Relaxed structures from a DFT study of these cases:
- an O vacancy with added NH near the interface of Al2O3 on Al0.25Ga0.75N(0001)
- an O vacancy near the interface of Al2O3 on Al0.25Ga0.75N(0001)

They can include metastable forms and reference structures, such as a clean host or a free molecule. Learned potentials proposed many of the starting structures, and made any amorphous part.

A periodic cell (Al71Ga56H5N76O78, charge +4), relaxed in r2SCAN:
286
Lattice="11.4785 0 0 -0.4415 11.47 0 -0.3357 -0.4538 23.5157" pbc="T T T"
N 3.498 0.885 0.03
N 2.532 3.993 0.135
N 10.935 4.782 0.116
N 7.834 5.485 0.101
N 0.795 10.084 0.068
N 0.356 1.67 0.205
N 8.713 2.387 0.189
N 4.703 6.28 0.232
N 6.914 8.572 0.198
N 6.531 0.135 0.349
N 1.725 7.072 0.283
N 10.029 7.836 0.331
N 3.941 9.319 0.255
N 9.106 10.91 0.348
N 5.605 3.156 0.447
Ga 2.178 2.165 0.737
Al 5.16 1.37 0.815
Ga 10.483 2.99 0.758
Ga 7.407 3.724 0.761
Ga 4.283 4.488 0.824
Ga 1.203 5.249 0.808
Ga 9.572 6 0.822
Ga 6.534 6.756 0.807
Ga 2.554 10.607 0.765
Ga 10.949 11.325 0.819
Al 8.276 0.695 0.912
Al 3.47 7.574 0.86
Ga 0.343 8.344 0.856
Ga 8.658 9.08 0.916
Al 5.658 9.806 0.878
N 5.162 1.347 2.743
N 2.146 2.147 2.71
N 10.51 2.95 2.714
N 2.544 10.644 2.73
N 8.233 0.656 2.792
N 7.4 3.71 2.764
N 4.3 4.474 2.788
N 1.226 5.285 2.761
N 9.602 6 2.78
N 6.514 6.779 2.768
N 3.389 7.543 2.75
N 0.38 8.286 2.8
N 8.713 9.067 2.835
N 5.654 9.861 2.768
N 10.939 11.349 2.763
Ga 5.625 3.157 3.344
Al 6.505 0.137 3.381
Al 3.418 0.899 3.364
Ga 0.358 1.671 3.361
Ga 8.751 2.435 3.377
Ga 2.513 3.949 3.357
Ga 10.941 4.727 3.388
Ga 7.833 5.5 3.391
Ga 4.74 6.281 3.381
Al 1.67 7.026 3.383
Ga 10.063 7.793 3.401
Ga 6.947 8.561 3.434
Ga 3.862 9.347 3.369
Ga 0.801 10.09 3.403
Ga 9.163 10.86 3.414
N 6.515 0.133 5.281
N 3.392 0.866 5.272
N 0.304 1.694 5.317
N 8.78 2.445 5.331
N 5.637 3.179 5.299
N 2.53 3.948 5.305
N 10.92 4.682 5.347
N 7.804 5.514 5.346
N 4.786 6.285 5.339
N 1.655 7.011 5.282
N 3.843 9.362 5.328
N 0.821 10.097 5.348
N 10.02 7.815 5.361
N 6.982 8.527 5.395
N 9.165 10.798 5.373
Ga 8.282 0.646 5.933
Ga 5.162 1.389 5.91
Ga 7.408 3.693 5.924
Ga 4.304 4.47 5.891
Ga 9.608 6 5.934
Al 6.52 6.776 5.93
Ga 3.411 7.56 5.926
Ga 0.339 8.305 5.943
Al 2.542 10.601 5.939
Ga 11.388 -0.11 5.961
Ga 2.086 2.159 5.951
Al 10.505 2.934 5.955
Ga 1.212 5.234 5.956
Al 8.719 9.054 5.969
Ga 5.631 9.825 5.957
N 4.257 4.447 7.828
N 6.521 6.752 7.841
N 2.565 10.572 7.835
N -0.059 -0.082 7.917
N 8.286 0.674 7.885
N 5.155 1.4 7.857
N 2.054 2.193 7.922
N 10.499 2.88 7.866
N 7.433 3.648 7.875
N 1.245 5.198 7.93
N 9.611 5.978 7.879
N 3.425 7.595 7.88
N 0.335 8.289 7.891
N 8.713 9.053 7.906
N 5.609 9.816 7.947
Ga 5.617 3.192 8.429
Ga 4.721 6.245 8.394
Ga 6.512 0.173 8.505
Ga 3.386 0.887 8.512
Al 0.33 1.66 8.54
Al 8.759 2.409 8.459
Al 2.556 3.931 8.474
Ga 10.909 4.689 8.514
Ga 7.844 5.456 8.455
Ga 1.666 7.024 8.503
Ga 10.061 7.754 8.521
Ga 6.942 8.525 8.478
Al 3.846 9.349 8.492
Ga 0.802 10.067 8.54
Ga 9.199 10.873 8.495
N 8.799 2.416 10.347
N 4.702 6.21 10.308
N 5.593 3.24 10.367
N 2.629 3.941 10.387
N 7.825 5.431 10.404
N 3.852 9.406 10.379
N 9.241 10.908 10.428
N 6.474 0.223 10.453
N 3.36 0.862 10.481
N 0.308 1.672 10.487
N 10.873 4.688 10.496
N 1.691 7.01 10.473
N 10.06 7.731 10.464
N 0.836 10.022 10.502
N 6.957 8.751 10.826
Ga 7.409 3.607 10.889
Ga 1.237 5.187 10.893
Ga 3.484 7.592 10.944
Ga 5.107 1.489 11.015
Al 10.471 2.913 11.044
Al 4.337 4.492 10.97
Ga 6.407 6.482 11.037
Ga 8.858 9.157 11.008
Ga 8.291 0.655 11.076
Ga 2.078 2.197 11.065
Ga 0.352 8.238 11.148
Al 5.53 9.997 11.05
Al 2.532 10.579 11.123
Ga -0.036 -0.168 11.185
Ga 9.526 5.991 11.159
N 6.728 7.883 12.178
H 8.316 0.637 12.614
O 7.352 3.349 12.736
O 4.842 4.813 12.707
O 1.256 5.009 12.732
O 3.893 7.522 12.739
O 4.726 2.023 12.833
O 9.249 9.076 12.806
O 5.228 10.103 12.757
O 10.428 2.996 12.87
O 2.533 10.786 12.9
O 1.87 2.42 12.99
O 8.892 6.172 12.991
O -0.221 10.816 12.995
O 0.292 7.897 13.053
Al 8.249 7.824 13.442
Al 5.705 3.352 13.594
Al 5.3 8.465 13.582
Al 8.79 2.863 13.727
Al 0.543 3.586 13.655
Al 4.02 6.078 13.754
Al 0.91 6.402 13.779
Al 4.063 10.852 13.903
Al 3.322 2.19 13.974
Al 10.687 9.266 13.952
Al 1.599 -0.265 14.164
O -0.34 5.373 14.538
O 8.729 1.314 14.624
O 7.024 8.627 14.642
H 6.758 5.779 14.708
Al 9.399 5.767 14.715
O 2.48 6.227 14.671
O 5.31 6.83 14.687
O 5.585 0.434 14.847
O 4.151 3.596 14.78
O 3.175 0.657 14.933
O 4.237 9.339 14.867
O 8.994 4.026 14.999
O 9.604 7.625 14.961
O 0.493 0.844 15.085
O 6.695 2.918 15.069
O 0.758 9.69 15.11
O 9.536 10.233 15.114
Al 10.218 0.484 15.249
Al 7.091 1.09 15.441
O 0.861 3.394 15.398
O 7.428 5.876 15.421
Al 8.065 9.594 15.799
Al 6.51 7.43 15.99
Al 7.536 4.06 16.188
Al -0.135 4.753 16.301
Al 4.59 0.786 16.364
Al 2.312 6.391 16.442
O 7.297 11.024 16.41
Al 4.333 3.905 16.528
Al 0.555 1.969 16.555
Al 3.978 9.09 16.558
O 9.649 5.709 16.739
O 2.478 8.141 16.741
O 10.323 1.307 16.784
O 0.67 6.195 16.824
Al 0.964 9.171 16.776
Al 9.664 7.493 16.896
O 7.964 8.176 16.907
O 3.81 2.291 17.03
O 6.206 1.383 17.059
O 5.942 4.488 17.113
O 5.26 7.965 17.166
O 3.246 5.136 17.259
O 10.776 8.833 17.293
O 3.953 10.713 17.308
O -0.206 3.443 17.549
O 8.494 3.7 17.664
Al 7.195 0.297 17.944
O 1.536 1.344 17.987
Al 9.628 2.391 17.974
O 1.554 9.848 18.366
Al 9.069 5.272 18.55
O 8.492 1.139 18.685
Al 3.136 2.208 18.653
O 9.712 7.103 18.812
Al 5.889 4.633 18.909
Al 5.052 7.619 18.921
Al 10.272 9.256 18.979
Al 1.515 -0.064 19.138
O 5.902 10.734 19.098
O 2.104 3.603 19.186
Al 2.922 5.238 19.23
O 4.648 5.945 19.245
O 3.732 8.761 19.238
O 8.666 10.039 19.202
Al 4.084 10.605 19.23
O -0.638 10.957 19.217
O 4.804 3.244 19.343
Al 0.272 3.402 19.348
O 1.674 6.572 19.323
O 3.405 0.589 19.484
O 10.582 2.077 19.495
O 10.618 4.854 19.489
O 7.496 5.13 19.544
Al 1.933 8.383 19.511
Al 9.841 0.419 19.604
Al -0.198 6.589 19.689
Al 7.098 9.622 19.741
O 6.485 8.025 19.781
O 0.101 8.436 19.934
O 1.6 -0.317 21.038
Al 5.185 2.896 21.052
O 3.05 5.046 21.149
O 0.559 3.561 21.22
O 3.983 10.537 21.187
O 9.243 0.535 21.315
O 2.037 8.597 21.331
O 6.612 1.991 21.353
O 5.753 4.63 21.446
O 3.513 2.263 21.48
O 8.893 3.751 21.47
Al 7.557 5.029 21.497
O 10.791 6.288 21.45
O 7.22 9.662 21.511
Al 3.214 0.4 21.566
O 7.99 6.816 21.606
O 4.81 7.542 21.594
O 10.006 9.197 21.62
Al 0.469 9.53 21.635
Al 10.571 4.463 21.715
Al 8.286 2.034 21.812
Al 2.252 3.576 21.768
Al 6.607 7.98 21.756
Al 4.454 5.804 21.88
Al 3.659 8.921 21.902
Al 9.606 7.456 22.019
Al 8.729 10.389 22.046
H 0.018 1.19 22.698
H 6.207 -0.323 22.837
H 1.354 6.646 22.777

A periodic cell (Al71Ga56H5N76O78, charge +1, net moment 1 μB), relaxed in r2SCAN:
286
Lattice="11.4785 0 0 -0.4415 11.47 0 -0.3357 -0.4538 23.5157" pbc="T T T"
N 3.487 0.887 0.02
N 5.575 3.179 0.034
N 2.526 4 0.13
N 10.945 4.794 0.124
N 7.84 5.495 0.063
N 0.797 10.092 0.068
N 0.351 1.682 0.2
N 8.717 2.397 0.154
N 4.708 6.29 0.207
N 6.914 8.591 0.183
N 6.531 0.162 0.316
N 1.73 7.08 0.278
N 10.036 7.842 0.325
N 3.941 9.326 0.254
N 9.11 10.918 0.339
Al 5.172 1.458 0.73
Ga 2.176 2.178 0.73
Ga 7.346 3.719 0.692
Ga 10.47 3.003 0.756
Ga 4.319 4.463 0.773
Ga 1.217 5.255 0.814
Ga 9.565 6 0.816
Ga 6.537 6.762 0.786
Ga 2.562 10.623 0.766
Ga 10.952 11.34 0.816
Al 8.277 0.717 0.886
Al 3.48 7.572 0.851
Ga 0.35 8.351 0.856
Ga 8.661 9.088 0.905
Al 5.659 9.835 0.861
N 5.166 1.39 2.672
N 2.147 2.165 2.702
N 10.509 2.966 2.707
N 7.392 3.723 2.688
N 4.31 4.486 2.729
N 6.517 6.795 2.738
N 3.391 7.556 2.736
N 5.654 9.888 2.747
N 2.547 10.665 2.724
N 8.233 0.679 2.763
N 1.233 5.301 2.762
N 9.604 6.01 2.767
N 0.387 8.303 2.795
N 8.717 9.086 2.819
N 10.942 11.368 2.755
Al 6.496 0.179 3.342
Al 3.438 0.928 3.338
Ga 5.633 3.188 3.321
Ga 2.542 3.972 3.344
Ga 3.864 9.36 3.35
Ga 0.359 1.695 3.356
Ga 8.729 2.471 3.354
Ga 10.944 4.742 3.38
Ga 7.825 5.498 3.361
Ga 4.746 6.28 3.354
Al 1.676 7.042 3.377
Ga 10.062 7.804 3.385
Ga 6.945 8.576 3.408
Ga 0.803 10.111 3.398
Ga 9.156 10.887 3.395
N 6.516 0.17 5.244
N 3.401 0.89 5.255
N 0.309 1.716 5.315
N 8.78 2.469 5.313
N 5.641 3.205 5.279
N 2.539 3.97 5.296
N 10.924 4.699 5.34
N 7.806 5.537 5.316
N 4.791 6.308 5.312
N 1.66 7.03 5.275
N 10.029 7.833 5.336
N 3.837 9.381 5.302
N 0.822 10.121 5.344
N 9.167 10.831 5.349
N 6.984 8.555 5.36
Ga 8.281 0.674 5.922
Ga 5.172 1.422 5.901
Ga 2.095 2.185 5.941
Al 10.501 2.952 5.945
Ga 7.411 3.723 5.912
Ga 4.316 4.498 5.885
Ga 1.219 5.248 5.946
Ga 9.604 6.019 5.915
Al 6.525 6.799 5.909
Ga 3.424 7.575 5.912
Ga 0.343 8.321 5.934
Al 8.728 9.079 5.932
Ga 5.63 9.86 5.917
Al 2.548 10.625 5.923
Ga 11.386 -0.088 5.957
N 4.269 4.483 7.827
N 6.53 6.798 7.802
N 8.746 9.089 7.835
N 2.566 10.598 7.826
N -0.059 -0.057 7.919
N 8.284 0.699 7.884
N 5.16 1.435 7.855
N 2.058 2.22 7.922
N 10.497 2.899 7.859
N 7.436 3.685 7.868
N 1.252 5.218 7.926
N 9.62 6.004 7.86
N 3.429 7.617 7.866
N 0.345 8.309 7.885
N 5.585 9.864 7.872
Ga 5.626 3.226 8.433
Ga 7.843 5.507 8.447
Ga 4.748 6.287 8.401
Ga 6.958 8.604 8.444
Ga 6.504 0.184 8.498
Ga 3.394 0.913 8.503
Al 0.331 1.684 8.533
Al 8.75 2.439 8.459
Al 2.573 3.96 8.472
Ga 10.91 4.712 8.498
Ga 1.677 7.046 8.498
Ga 10.056 7.785 8.497
Al 3.854 9.369 8.471
Ga 0.806 10.088 8.528
Ga 9.193 10.881 8.493
N 8.783 2.458 10.35
N 4.751 6.263 10.321
N 5.601 3.26 10.379
N 2.654 3.97 10.389
N 7.822 5.509 10.393
N 6.938 8.697 10.402
N 3.853 9.406 10.371
N 9.216 10.886 10.443
N 6.465 0.199 10.464
N 3.367 0.88 10.479
N 0.306 1.683 10.489
N 10.882 4.693 10.479
N 1.69 7.024 10.476
N 10.059 7.752 10.451
N 0.846 10.04 10.499
Ga 7.406 3.698 10.9
Ga 1.24 5.196 10.881
Ga 6.498 6.812 10.932
Ga 5.123 1.499 11.013
Al 10.464 2.929 11.04
Al 4.38 4.553 10.979
Ga 3.492 7.589 10.968
Ga 8.759 9.109 10.986
Al 5.584 9.91 10.997
Ga 8.282 0.679 11.062
Ga 2.088 2.221 11.053
Ga 9.538 6 11.146
Ga 0.34 8.25 11.128
Al 2.549 10.591 11.109
Ga -0.056 -0.176 11.163
H 8.316 0.71 12.601
O 1.21 5 12.723
N 6.61 7.399 12.682
O 5.295 9.95 12.738
O 7.335 3.373 12.751
O 4.755 4.766 12.755
O 3.809 7.486 12.793
O 9.134 9.015 12.815
O 4.735 1.995 12.853
O 10.421 2.991 12.877
O 2.575 10.791 12.906
O 1.879 2.419 12.989
O 9.032 6.119 13.002
O -0.228 10.779 12.983
O 0.25 7.892 13.054
Al 5.687 3.348 13.608
Al 8.243 7.715 13.557
Al 8.771 2.847 13.726
Al 0.545 3.566 13.66
Al 5.274 8.347 13.677
Al 3.973 6.037 13.794
Al 0.88 6.392 13.77
Al 10.639 9.263 13.914
Al 4.135 10.777 13.859
Al 3.323 2.17 13.986
Al 1.162 11.183 14.17
O 8.714 1.298 14.639
O -0.316 5.355 14.593
Al 9.422 5.707 14.735
H 6.708 5.76 14.742
O 2.419 6.179 14.694
O 5.574 0.389 14.847
O 4.15 3.542 14.841
O 6.971 8.637 14.782
O 5.177 6.768 14.863
O 4.212 9.313 14.882
O 3.14 0.676 14.981
O 8.976 3.993 15.021
O 9.555 7.574 14.994
O 0.47 0.818 15.066
O 6.681 2.9 15.085
O 0.75 9.673 15.108
O 9.511 10.202 15.117
Al 10.198 0.458 15.257
O 0.868 3.359 15.404
O 7.388 5.853 15.445
Al 7.074 1.067 15.451
Al 8.048 9.574 15.863
Al 6.485 7.406 16.063
Al 7.51 4.031 16.23
Al -0.112 4.721 16.33
Al 4.543 0.773 16.374
O 7.31 11.029 16.445
Al 2.307 6.359 16.463
Al 0.574 1.929 16.563
Al 4.345 3.875 16.589
Al 3.97 9.069 16.579
O 2.47 8.113 16.74
O 10.332 1.27 16.79
O 9.65 5.675 16.754
Al 0.96 9.147 16.77
O 0.678 6.149 16.902
Al 9.649 7.455 16.925
O 7.967 8.147 16.979
O 6.184 1.359 17.054
O 3.826 2.276 17.132
O 5.948 4.42 17.224
O 5.254 7.979 17.231
O 3.258 5.125 17.285
O 10.773 8.799 17.283
O 3.948 10.692 17.316
O -0.205 3.404 17.55
O 8.507 3.668 17.677
Al 7.181 0.308 17.965
O 1.527 1.328 17.993
Al 9.645 2.365 17.973
O 1.548 9.822 18.355
Al 9.075 5.238 18.567
O 8.507 1.117 18.683
Al 3.269 2.241 18.817
O 9.721 7.082 18.821
Al 5.042 7.597 18.97
Al 10.282 9.235 18.972
Al 1.526 -0.07 19.112
Al 5.884 4.552 19.07
O 5.904 10.718 19.102
O 2.104 3.599 19.2
O 8.677 10.016 19.192
Al 4.088 10.589 19.244
O -0.63 10.934 19.189
Al 0.286 3.374 19.348
Al 2.926 5.222 19.26
O 4.644 5.924 19.288
O 1.691 6.566 19.348
O 3.722 8.752 19.259
O 3.396 0.535 19.482
O 10.588 2.057 19.498
O 4.781 3.196 19.523
O 10.646 4.84 19.468
Al 1.928 8.376 19.521
Al 9.857 0.396 19.594
O 7.529 5.118 19.564
Al -0.184 6.566 19.679
Al 7.109 9.608 19.732
O 6.492 8.016 19.792
O 0.103 8.416 19.928
O 1.577 -0.339 21.025
O 6.708 1.996 21.209
O 0.547 3.546 21.221
O 3.041 5.041 21.175
O 3.977 10.532 21.199
O 9.289 0.522 21.305
O 2.031 8.593 21.34
O 3.397 2.21 21.43
Al 5.22 2.85 21.43
O 5.787 4.683 21.404
O 10.803 6.281 21.442
O 8.932 3.765 21.468
Al 7.587 5.045 21.522
O 7.235 9.671 21.497
Al 3.175 0.383 21.565
O 8.012 6.843 21.594
O 4.81 7.558 21.579
O 10.02 9.197 21.614
Al 0.466 9.527 21.644
Al 10.586 4.463 21.737
Al 8.323 2.036 21.777
Al 2.235 3.56 21.771
Al 6.617 7.989 21.759
Al 4.462 5.812 21.863
Al 3.654 8.921 21.909
Al 9.623 7.456 22.016
Al 8.743 10.39 22.042
H 0.01 1.203 22.694
H 6.224 -0.309 22.806
H 1.359 6.646 22.773

A periodic cell (Al71Ga56H5N76O78), relaxed in r2SCAN:
286
Lattice="11.4785 0 0 -0.4415 11.47 0 -0.3357 -0.4538 23.5157" pbc="T T T"
N 3.486 0.892 0.017
N 5.575 3.183 0.034
N 2.526 4.003 0.122
N 10.945 4.797 0.119
N 7.841 5.498 0.064
N 0.795 10.097 0.068
N 0.351 1.686 0.199
N 8.718 2.4 0.151
N 4.708 6.294 0.206
N 6.916 8.595 0.183
N 6.531 0.167 0.315
N 1.73 7.084 0.276
N 10.038 7.846 0.324
N 3.941 9.331 0.25
N 9.11 10.924 0.337
Al 5.171 1.462 0.728
Ga 2.176 2.183 0.728
Ga 7.345 3.723 0.69
Ga 10.47 3.007 0.753
Ga 4.319 4.466 0.77
Ga 1.217 5.257 0.809
Ga 9.567 6.003 0.814
Ga 6.536 6.765 0.783
Al 3.481 7.577 0.847
Ga 2.562 10.628 0.763
Ga 10.952 11.344 0.815
Al 8.277 0.721 0.884
Ga 0.351 8.355 0.855
Ga 8.662 9.092 0.903
Al 5.659 9.839 0.859
N 5.167 1.393 2.671
N 2.148 2.168 2.7
N 10.51 2.969 2.704
N 7.392 3.726 2.685
N 4.311 4.489 2.725
N 6.518 6.798 2.734
N 3.392 7.559 2.732
N 5.655 9.892 2.744
N 2.548 10.668 2.722
N 8.234 0.682 2.761
N 1.235 5.304 2.758
N 9.607 6.013 2.764
N 0.389 8.306 2.793
N 8.719 9.09 2.816
N 10.943 11.371 2.754
Al 6.496 0.182 3.343
Al 3.439 0.931 3.338
Ga 5.634 3.193 3.322
Ga 2.544 3.975 3.345
Ga 0.361 1.698 3.357
Ga 8.729 2.475 3.356
Ga 10.945 4.746 3.381
Ga 7.826 5.501 3.36
Ga 4.747 6.283 3.353
Al 1.679 7.045 3.377
Ga 10.064 7.806 3.386
Ga 6.946 8.579 3.408
Ga 3.865 9.363 3.351
Ga 0.805 10.115 3.399
Ga 9.157 10.89 3.396
N 6.518 0.173 5.242
N 3.404 0.892 5.254
N 0.311 1.718 5.312
N 8.781 2.472 5.312
N 5.643 3.21 5.278
N 2.543 3.972 5.296
N 10.927 4.701 5.338
N 7.808 5.54 5.311
N 4.794 6.31 5.307
N 1.665 7.033 5.272
N 10.033 7.836 5.334
N 3.839 9.382 5.3
N 0.825 10.123 5.343
N 9.169 10.834 5.346
N 6.986 8.557 5.355
Ga 8.283 0.676 5.927
Ga 5.175 1.425 5.905
Ga 2.098 2.187 5.944
Al 10.502 2.953 5.946
Ga 7.413 3.729 5.92
Ga 4.32 4.504 5.893
Ga 1.223 5.252 5.948
Ga 9.604 6.022 5.919
Al 6.528 6.802 5.912
Ga 3.43 7.575 5.921
Ga 0.347 8.323 5.937
Al 8.729 9.081 5.935
Ga 5.633 9.861 5.923
Al 2.552 10.627 5.927
Ga 11.387 -0.087 5.961
N 4.275 4.49 7.832
N 6.534 6.8 7.794
N 8.749 9.091 7.829
N 2.571 10.599 7.826
N -0.057 -0.058 7.919
N 8.287 0.7 7.884
N 5.163 1.439 7.855
N 2.06 2.221 7.92
N 10.499 2.896 7.854
N 7.439 3.691 7.869
N 1.258 5.22 7.921
N 9.621 6.007 7.857
N 3.439 7.616 7.87
N 0.353 8.31 7.883
N 5.588 9.864 7.869
Ga 5.629 3.231 8.444
Ga 4.768 6.294 8.435
Ga 6.506 0.182 8.502
Ga 3.398 0.914 8.508
Al 0.332 1.683 8.538
Al 8.75 2.443 8.463
Al 2.578 3.963 8.475
Ga 10.912 4.712 8.493
Ga 7.839 5.52 8.47
Ga 1.686 7.048 8.506
Ga 10.06 7.79 8.499
Ga 6.961 8.597 8.467
Al 3.859 9.369 8.477
Ga 0.811 10.089 8.536
Ga 9.194 10.877 8.5
N 8.782 2.458 10.349
N 4.771 6.266 10.345
N 5.602 3.264 10.385
N 2.656 3.967 10.384
N 7.827 5.517 10.402
N 10.069 7.759 10.443
N 6.939 8.677 10.396
N 3.857 9.405 10.374
N 9.217 10.879 10.447
N 6.467 0.196 10.464
N 3.371 0.881 10.478
N 0.307 1.676 10.49
N 10.891 4.683 10.459
N 1.698 7.023 10.479
N 0.854 10.041 10.503
Ga 7.409 3.714 10.908
Ga 1.242 5.192 10.873
Ga 5.128 1.501 11.021
Al 10.465 2.927 11.037
Al 4.377 4.559 10.994
Ga 3.508 7.584 10.987
Ga 8.743 9.097 10.992
Al 5.604 9.892 10.989
Ga 8.284 0.677 11.062
Ga 2.089 2.22 11.055
Ga 9.555 5.997 11.133
Ga 6.513 6.818 11.089
Ga 0.344 8.25 11.135
Al 2.558 10.591 11.115
Ga -0.058 -0.187 11.177
H 8.321 0.713 12.6
O 1.169 4.984 12.706
O 5.336 9.921 12.727
O 7.328 3.369 12.751
O 4.687 4.735 12.772
O 3.812 7.495 12.81
O 9.109 9 12.819
O 4.736 1.99 12.852
O 10.416 2.979 12.872
N 6.589 7.137 12.883
O 2.593 10.8 12.913
O 1.876 2.412 12.987
O 9.148 6.123 12.973
O 0.255 7.89 13.05
O -0.231 10.751 12.991
Al 8.197 7.672 13.512
Al 5.673 3.361 13.612
Al 8.764 2.843 13.723
Al 0.539 3.555 13.659
Al 5.342 8.297 13.674
Al 3.997 6.055 13.819
Al 0.872 6.38 13.753
Al 4.174 10.734 13.831
Al 10.603 9.223 13.93
Al 3.321 2.155 13.985
Al 1.154 11.17 14.184
H 6.922 5.937 14.407
O 8.7 1.296 14.642
O -0.302 5.351 14.611
Al 9.439 5.717 14.714
O 2.396 6.151 14.671
O 5.55 0.39 14.836
O 6.919 8.645 14.809
O 4.154 3.506 14.855
O 4.223 9.307 14.863
O 3.095 0.697 15.013
O 8.988 3.999 15.005
O 9.583 7.588 14.981
O 0.442 0.802 15.066
O 6.683 2.9 15.081
O 5.012 6.766 15.059
O 0.749 9.663 15.121
O 9.485 10.189 15.129
Al 10.172 0.443 15.266
O 7.389 5.873 15.313
Al 7.051 1.073 15.447
O 0.864 3.343 15.403
Al 8.008 9.557 15.863
Al 6.44 7.358 16.047
Al 7.509 4.077 16.174
Al -0.096 4.723 16.331
Al 4.509 0.768 16.362
Al 2.336 6.354 16.434
O 7.297 11.031 16.447
Al 0.561 1.918 16.555
Al 4.352 3.88 16.584
Al 3.994 9.054 16.551
O 2.488 8.107 16.747
O 10.316 1.266 16.797
O 9.654 5.683 16.754
Al 0.974 9.133 16.774
O 0.712 6.134 16.918
Al 9.645 7.463 16.902
O 6.156 1.353 17.047
O 7.963 8.12 16.969
O 3.824 2.284 17.145
O 5.958 4.455 17.206
O 3.259 5.117 17.299
O 5.29 8.035 17.276
O 10.785 8.789 17.288
O 3.933 10.679 17.309
O -0.214 3.404 17.548
O 8.491 3.683 17.65
Al 7.161 0.311 17.957
O 1.512 1.328 17.996
Al 9.621 2.376 17.962
O 1.549 9.817 18.366
Al 9.073 5.245 18.55
O 8.485 1.124 18.681
Al 3.271 2.247 18.821
O 9.722 7.089 18.826
Al 5.889 4.564 19.047
Al 5.043 7.609 18.98
Al 10.275 9.225 18.967
Al 1.517 -0.072 19.109
O 5.893 10.723 19.105
O 2.101 3.598 19.213
Al 2.924 5.226 19.246
O 8.671 10.016 19.191
Al 4.075 10.585 19.226
O -0.639 10.93 19.19
Al 0.278 3.368 19.339
O 4.647 5.932 19.293
O 3.717 8.75 19.297
O 1.686 6.567 19.366
O 3.391 0.538 19.481
O 10.566 2.062 19.491
O 4.79 3.208 19.522
O 10.639 4.839 19.472
Al 1.925 8.374 19.53
Al 9.845 0.398 19.578
O 7.53 5.121 19.564
Al -0.187 6.567 19.676
Al 7.1 9.615 19.731
O 6.491 8.021 19.815
O 0.098 8.421 19.938
O 1.572 -0.334 21.026
O 6.706 1.997 21.213
O 0.54 3.538 21.219
O 3.042 5.043 21.173
O 3.974 10.541 21.202
O 9.288 0.525 21.299
O 3.4 2.214 21.425
Al 5.222 2.86 21.421
O 5.789 4.687 21.416
O 10.803 6.282 21.443
O 2.023 8.596 21.351
O 8.928 3.767 21.468
Al 7.586 5.049 21.516
O 7.231 9.682 21.5
Al 3.174 0.386 21.558
O 8.013 6.845 21.599
O 4.809 7.561 21.59
O 10.015 9.2 21.619
Al 0.46 9.53 21.641
Al 10.584 4.464 21.725
Al 8.323 2.038 21.772
Al 2.232 3.563 21.758
Al 6.617 7.995 21.758
Al 4.462 5.815 21.859
Al 3.653 8.926 21.9
Al 9.624 7.458 22.014
Al 8.741 10.396 22.038
H 0.011 1.206 22.693
H 6.223 -0.305 22.804
H 1.359 6.652 22.77
